DFT results

| Crystal | Space group | System | Method | Remark | Result |
|---|---|---|---|---|---|
| ordered MgTe0.75Se0.25 | P-4m2 | - | r²SCAN and r²SCAN+rVV10 | - | largest ωLO among the polar modes 305 cm-1 |
| Ag1 F4 Rh1 | C2/c | - | r²SCAN | - | dimensionless Fröhlich coupling strength for electrons 5.21; polaron binding energy for electrons 141 meV; electron-polaron mass m_pol 11 m0; hole polaron coupling constant (Froehlich alpha) 6.66; effective LO phonon energy ħω_LO 25 meV |
| Ir1 La1 P1 | I41md | - | r²SCAN | - | ħω_p,a 3.3 eV; c-axis plasma frequency 2.9 eV |
| Li2 Nb1 O3 | C2/m | electron carriers | r²SCAN + spin-orbit coupling | The undoped crystal's own electrons and holes change the coefficient by 10 μV/K or more up to 10¹⁸ per cm³ at 600 K and up to 10¹⁹ at 900 K, and the second set's often at heavier doping and lower temperature too. Those values hang on the gap, and on giving electrons and holes the same relaxation time. r2SCAN usually makes a gap too narrow. HSE06 gives these bands a gap of 1.64 eV | Seebeck coefficient at 600 K and a carrier concentration of 1e+18 cm⁻³ -639 μV/K; Seebeck coefficient at 600 K and a carrier concentration of 1e+19 cm⁻³ -531 μV/K; Seebeck coefficient at 600 K and a carrier concentration of 1e+20 cm⁻³ -335 μV/K; Seebeck coefficient at 600 K and a carrier concentration of 1e+21 cm⁻³ -146 μV/K |